{"formula": "CuAu-ordered GaAlN2", "sg": "P-4m2, #115", "case": "shear strain of +3.38% between the [100] and [001] directions", "xc": "HSE06 hybrid DFT", "calculated minimum direct energy gap [eV]": 4.107}
{"formula": "monoclinic indium gallium nitride In5Ga3N8", "sg": "Cm, #8", "xc": "HISS", "atomic volume [A^3/atom]": 13.5}